Simulation summary

orthorhombic Cs2PbBi (Pbcm, No. 57) was studied in r2SCAN+rVV10, where its mean Bader basin volume (Cs) equals 41.4 Å³, its mean Bader basin volume (Pb) equals 44.2 Å³ and its mean Bader basin volume (Bi) equals 53.0 Å³. Within r2SCAN meta-GGA, tetragonal Zr3Mo (P4/mmm, No. 123) is found to have a reflectance (450 nm) of 49 %, a reflectance (550 nm) of 52 %, a reflectance (633 nm) of 57 % and a reflectance (650 nm) of 57 %.